Calculated properties

We ran DFT (r2SCAN) on MnFe6Al5 intermetallic (space group Cmmm) and found that its mean Bader charge (Mn) is 0.25 e, its mean Bader charge (Fe) is -1.21 e and its mean Bader charge (Al) is 1.40 e.

We ran r²SCAN+SOC on C6H16N6O6 (space group P21/c) and found that its r2SCAN gap with the coupling is 3.28 eV.

We ran DFT (r2SCAN) on ScIr2Si4 (scandium iridium silicide) (space group Pnma) and found that its interband ε2 (0.5 eV) is 40, its interband ε2 (0.75 eV) is 25, its interband ε2 (1 eV) is 22, its interband ε2 (1.25 eV) is 17, its interband ε2 (1.5 eV) is 15 and its interband ε2 (2 eV) is 13.

When Ag2F12Hf3O (space group R-3m) is calculated with DFT (r2SCAN), the nearest neighbours (Hf–F) is 1.98 Å, the nearest neighbours (Hf–O) is 2.04 Å and the nearest neighbours (Ag–F) is 2.49 Å.